PBEsol gives Sc3AlN4 (scandium aluminum nitride) (P-43m, no. 215) a highest Γ-point phonon frequency of the simulation cell of 627.8 1/cm and a ΔE_mix vs. F-43m AlN and F-43m ScN of 70.86 meV atom⁻¹.
r²SCAN predicts that a neutral vacancy on the N sublattice (V_N) (next to 6 Ti) in ZrTi4N5 (zirconium titanium nitride) (C2/m, no. 12) (periodic cell with 30 atoms) has a mean radial displacement of the defect's first coordination shell (positive outward) of 0.103 Å and a largest host-atom relaxation distance of 0.105 Å.
PBEsol gives the cadmium oxide(1 1 0) surface (F-43m, no. 216) (5.4 Å thick film) a VBM depth below vacuum of 5.63 eV.
r²SCAN gives the neutral C self-interstitial (C_i) in Si4GeC3 (P-43m, no. 215) (32-atom supercell, elemental reference states) (remark: doubtful: it includes the strain energy of another functional's geometry) a formation energy of 1.92 eV.
PW91 predicts that a neutral Al-on-Ga antisite defect (Al_Ga) in AlGaO3 (aluminum gallium oxide) (R3c, no. 161) (40-atom supercell, elemental reference states) (remark: doubtful: it includes the strain energy of another functional's geometry) has a formation energy of -3.22 eV.
PBE predicts that the zinc metastannate(1 0 0) surface (C2/m, no. 12) (6.3 Å thick film) has a specific surface energy of 0.55 J m-2.
MEAM (force field) gives Co2Cu intermetallic (C2/m, no. 12) a bulk modulus K of 172 GPa.
HSE06@PBE predicts that the CsLiTeO4(1 0 0) surface (I-4, no. 82) (12.1 Å thick film) has a calculated band-gap energy of 4.52 eV.
PBEsol gives a N-for-O substitution (N_O) in Ba2ZrSnO6 (barium zirconium tin oxide) (Fm-3m, no. 225) (1 out of 24) (remark: doubtful: it includes the strain energy of another functional's geometry) a substitutional energy of 5.35 eV.
LDA predicts that a (100) surface slab of FeCoNi intermetallic (t_film ≈ 12 Å, surface ∥ parent {0001}_hex, Mn replacing the outermost Co) (remark: doubtful) has an average nearest-neighbour interatomic distance of 2.353 Å, a separation of the outermost nuclei along the surface normal of 9.872 Å and a shortest interatomic distance between a substituted site and the remainder of the film of 2.302 Å.
PET-MAD-S 1.6 (machine-learned potential) gives the neutral Al self-interstitial (Al_i) in MgAl2S2Se2 (I41md, no. 109) (28-atom supercell, elemental reference states) a formation energy of 3.24 eV.
MACE-MPA-0 (machine-learned potential) predicts that a (1 0 0) slab of WMoB2 (tungsten molybdenum boride) (I-4m2, no. 119) (7.8 Å thick film) has a specific surface energy of 3.46 J m-2.
PBEsol gives EuCd2As2 (europium cadmium arsenide) (P-3m1, no. 164) a spin polarization near the Fermi level of 75.34 % and a largest local spin magnetic moment μ_spin of 6.767 μB.
HSE06 gives the Al2NP(11-20) surface (R3m, no. 160) (6.9 Å thick film) a calculated minimum direct energy gap of 2.205 eV.
vdW-DF2 predicts that Fe substituting for Mo in MoSe2 (P63/mmc) (under -2% of biaxial strain in the (0001) plane, 1 in 8) has a calculated energy gap between occupied and unoccupied states of 0.074 eV.
CHGNet 0.3.0 (machine-learned potential) predicts that calcium metavanadate (C2/m, no. 12) has an average volume per atom of 16.0 A^3/atom.
r²SCAN+D4 predicts that CaAu2Cd intermetallic (Fm-3m, no. 225) has an electronic DOS in a window of about ±0.2 eV centered on the Fermi energy of 0.368 states/eV per atom and an average vF of 9.514 10⁵ m/s.
PBE predicts that Hf3TiS8 (hafnium titanium sulfide) (P2/m, no. 10) has a calculated largest energy gap near the Fermi level of 0.487 eV and a calculated energy gap between occupied and unoccupied states of 0.487 eV.
PBEsol gives a neutral vacancy on the Si sublattice (V_Si) (site 7 of 7) in SnSi7 (tin silicide) (P3m1, no. 156) (periodic cell with 32 atoms) an electronic DOS in a window of about ±0.4 eV centered on the Fermi energy of 0.189 states/eV per atom.
RPBE predicts that the Sn2GeSiO8(1 0 0) surface (Cmm2, no. 35) (9.6 Å thick film) has a calculated band-gap energy of 0.52 eV.
vdW-DF-cx gives a Ta-for-Sn substitution (Ta_Sn) in SnSSe (P-3m1, no. 164) (with 12.5% tantalum) a calculated energy gap between occupied and unoccupied states of 0.000 eV.
r²SCAN gives a W-for-Ta substitution (W_Ta) in Ba2LaTaO6 (barium lanthanum tantalum oxide) (R-3, no. 148) (1 out of 4) (remark: doubtful) a net spin magnetic moment per cell of 0.500 μB and a largest local spin magnetic moment μ_spin of 0.170 μB.
PET-OMAD-S (machine-learned potential) predicts that PdSeS (P21/c, no. 14) has a formation enthalpy of -0.30 eV/atom.
HSEsol predicts that the (11-20) surface of InGaSb2 (P3m1) (6.7 Å film) has a VBM depth below vacuum of 5.35 eV.
PBE predicts that the (100) surface of HfZrSi4 (Pmma) (5.5 Å film) has a specific surface energy of 1.62 J m-2.
r²SCAN predicts that Ni3AgIn8 intermetallic (P422, no. 89) has an electronic DOS in a window of about ±0.4 eV centered on the Fermi energy of 0.459 states/eV per atom and a ΔE_mix vs. I4/mcm AgIn2 and I4/mcm NiIn2 of 22.74 meV atom⁻¹.
HSE06@PBE gives Cd2ZnTe3 (Imm2) a calculated minimum direct energy gap of 1.626 eV.
HSE06@PBE gives a neutral Mg-on-Sn antisite defect (Mg_Sn) (site 2 of 2) in MgSn3O4 (magnesium tin oxide) (Pmm2, no. 25) (periodic cell with 32 atoms) a calculated largest energy gap near the Fermi level of 1.279 eV and a calculated energy gap between occupied and unoccupied states of 1.279 eV.
PBE predicts that the (001) surface of MgZr2O5 (Cmcm) (10.4 Å film) has a VBM depth below vacuum of 5.39 eV.
PBE predicts that a neutral vacancy on the Al sublattice (V_Al) (site 1 of 2) in GaAlN2 (gallium aluminum nitride) (Cm, no. 8) (-3.6% biaxial strain in the (100) plane (hexagonal {0001}), 32-atom supercell) (remark: doubtful: the moment doesn't fit the electron count, so bands are partly filled on this k-mesh) has a net spin magnetic moment per cell of 2.5 μB and a largest local spin magnetic moment μ_spin of 0.485 μB.
PBE+D3(BJ) gives WVS4 (tungsten vanadium sulfide) (P-6m2, no. 187) an a of 3.147 Å and a lattice parameter c of 11.85 Å.
r²SCAN gives a neutral vacancy on the Ti sublattice (V_Ti) in Hf3ZrTi2N6 (hafnium zirconium titanium nitride) (P-1, no. 2) (periodic cell with 24 atoms) an electronic DOS in a window of about ±0.4 eV centered on the Fermi energy of 0.291 states/eV per atom.